First-principles data

gallium phosphide (GaP) in F-43m, shear plane (111), shear direction [11-2], remaining stresses zero; r²SCAN; length of the most stretched Ga–P bond at 17.5% shear strain 2.387 Å; length of the most stretched Ga–P bond at 21% shear strain 2.397 Å; length of the most stretched Ga–P bond at 24.5% shear strain 2.408 Å; length of the most stretched Ga–P bond at 28% shear strain 2.419 Å; length of the most stretched Ga–P bond at 31.5% shear strain 2.429 Å; length of the most stretched Ga–P bond at 35% shear strain 2.439 Å